DFT results

mBEEF predicts that RuBC [#11] has a mean density of states in a window of roughly ±0.4 eV centred on E_F of 0.396 states/eV per atom. mTASK gives C₆H₁₄N₈NiO₂ [#14] (at 2 GPa) an electron band mass of 1.90 m_0. r²SCAN predicts that the yttrium gallium selenide YGaSe₃ [#62] (remark: doubtful) has an electron band mass of 0.37 m_0. r2SCAN+rVV10 gives the scandium aluminum telluride ScAlTe₃ [#36] a m_h* (harmonic average over directions) of 0.334 m_0. MACE-MPA-0 (machine-learned potential) gives Ta₃Mo₅ intermetallic [#155] a lowest q = 0 optical phonon frequency ν_opt (minus sign if imaginary) of 78.43 cm-1. r²SCAN predicts that In7Te10 [R32] (at 4.5 GPa) has a m_h* (harmonic average over directions) of 1.438 m_0. CHGNet 0.3.0+D3(BJ) (machine-learned potential) gives C4Cl3CoO4Si [R3] (-0.75% uniaxial strain along [11-20]) a V/N of 19 Å^3/atom. r²SCAN gives TiMoCr2N4 [Pmm2] (at 4.5 GPa) a mean density of states in a window of roughly ±0.2 eV centred on E_F of 0.350 states/eV per atom, a spin polarization near E_F of 21.53 % and a highest spin magnetic moment among all atomic sites of 2.810 μB.